gaseous TeH(NMe2), name: (dimethylamido)hydridotellurium
functional: G0W0@ωB97X-D3(BJ)//ωB97X-D3(BJ)
remark: not checked against measurements
ionization energy of occupied level 2, counted from the highest, degenerate levels grouped: 9.0 eV
ionization energy of occupied level 3, counted from the highest, degenerate levels grouped: 11.2 eV
ionization energy of occupied level 4, counted from the highest, degenerate levels grouped: 12.9 eV
ionization energy of occupied level 5, counted from the highest, degenerate levels grouped: 13.3 eV
ionization energy of occupied level 6, counted from the highest, degenerate levels grouped: 14.1 eV
ionization energy of occupied level 7, counted from the highest, degenerate levels grouped: 15.3 eV

A-La₂O₃, V_{O}-Y_{La} associate, charge -1, spin 1/2, on the O site with 6 La at a mean 2.73 Å, about C1 symmetry, nucleus: La with 7 O at 2.37 to 2.91 Å, 3.73 Å from the atom with the most spin
functional: PBEsol on HSE06 geometries
remark: this charge is never the stable one; the defect's images may have set the spin's place
spin density integrated over the atom's Voronoi cell: 0.073 electrons

amorphous mixed oxide of indium, gallium and zinc in the atomic proportions 5:1:3, Zn atom (bonded to 4 O; 3.15 Å from the defect) at an O vacancy holding one H (charge -1; as H on metal; the missing O was bonded to 1 In, 1 Ga and 1 Zn; nearest metals Zn at 1.5 Å, In at 2.1 Å, Ga at 2.5 Å, Zn at 3.3 Å and Zn at 3.4 Å)
functional: r²SCAN
remark: not checked against measurements; a learned potential made the glass; it may ionize in a larger cell; metals trap two of the electrons, and in HSE06 such forms are almost never as stable as charge +1; without the cell's charged background, about 0.2 eV higher per unit of positive charge; with the core hole its sign may differ
initial-state Zn 1s binding energy relative to the average for zinc in the defect-free film: -0.14 eV
initial-state Zn 1s core-level shift (CLS) from the same atom's binding energy in the pristine structure: -0.25 eV

RhO(acac) adsorbed on Rh(100), acac: acetylacetonate
functional: rev-vdW-DF2
shortest bond from adsorbate Rh to surface Rh: 2.55 angstrom
shortest C–Rh bond length between adsorbate and surface: 2.17 angstrom
shortest O–Rh bond length between adsorbate and surface: 1.99 angstrom
longest C-C bond length in the adsorbate: 1.52 angstrom
r_max(Rh–O), adsorbate-internal bonds: 2.04 angstrom
r_max(C–O), adsorbate-internal bonds: 1.39 angstrom

beta-Si₃N₄ [#176], Tc_{Si} center, total magnetic moment 2 μB for q = -3 and 3 μB for q = -4, metastable configuration at q = -3
functional: DD-r²SCAN
remark: one charge is never the lowest (negative U); an unsure charge correction
ΔQ (-3/-4): 4.76 amu^½ Å
ΔR_max between charge states -3 and -4: 0.78 angstrom

2H-AlN, V_{Al}-Si_{Al} associate, charge 0, spin 1, about C1 symmetry, nucleus: N with 3 Al at 1.87 to 1.89 Å, with the most spin
functional: HSE
nitrogen-14 hyperfine interaction tensor eigenvalue closest to zero: -3.50 MHz
¹⁴N A-tensor eigenvalue of intermediate magnitude: -3.70 MHz
¹⁴N HFC tensor principal value of greatest magnitude: 51.2 MHz
core-polarization contribution to the ¹⁴N isotropic hyperfine coupling constant: -18.1 MHz

gaseous ZnH(hmds), name: (bis(trimethylsilyl)amido)hydridozinc
functional: binary-encounter-Bethe (BEB) theory on G0W0 levels//ωB97X-D3(BJ)
remark: not checked against measurements
E(σ_max) for electron-impact ionization: 72 eV

α-Al₂O₃, Hf_{Al}-Ca_{Al} associate, charge +2, spin 1, about C1 symmetry, nucleus: Ca with 6 O at 2.06 to 2.38 Å, part of the defect, 4.13 Å from the atom with the most spin
functional: DD-PBE0 on HSE06 geometries
remark: the isotropic part lacks core polarization
A_iso(⁴³Ca): -13.1 MHz
anisotropic ⁴³Ca hyperfine constant b (A∥ = a + 2b): -1.73 MHz